DFT results

| Crystal | Space group | Theory | net magnetization [Bohr magnetons per atom] |
|---|---|---|---|
| O6RuSr2Ti | No. 87 | PBEsol | 0.2 |
| CrSe4V | No. 74 | PBEsol | 0.5 |